When YThN2 (R-3m, rhombohedral) is calculated with r²SCAN+rVV10, the ΔHf is -1.89 eV per atom.
When Ruddlesden–Popper Sr4V3O10 is calculated with r²SCAN (remark: the magnetic order is undecided), the maximum atomic magnetic moment μ_max is 0.86 μB and the magnitude of the spin polarisation P at the Fermi energy is 98 %.